DFT results

According to transition-state theory on r2SCAN+rVV10 (no better than guessing on published processes), the initial uptake of (benzene)(1,3-cyclohexadiene)ruthenium with no inhibitor on amorphous Si3N4 (4.3 NH2 and 4.3 NH per nm²) relative to amorphous SiO2 (4.1 OH per nm²) (precursor partial pressure 10 Pa) (remark: this method missed its lab check on sticking probabilities; first steps on ideal surfaces, not a film's selectivity; one patch of a glass that a learned potential made; the limits are for a further step that takes 1 s or no time; the slab has a lower form; this approach missed its lab check on selectivity; uptake on Si3N4 may be too low; uptake on SiO2 may be too low) has a lower limit of log10 of the uptake rate on Si3N4 over that on SiO2 (150 °C) of -18.8, a lower limit of log10 of the uptake rate on Si3N4 over that on SiO2 (250 °C) of -17.8, a lower limit of log10 of the uptake rate on Si3N4 over that on SiO2 (350 °C) of -17.0, a upper limit of log10 of the uptake rate on Si3N4 over that on SiO2 (150 °C) of -11.5, a upper limit of log10 of the uptake rate on Si3N4 over that on SiO2 (250 °C) of -6.5 and a upper limit of log10 of the uptake rate on Si3N4 over that on SiO2 (350 °C) of -3.1.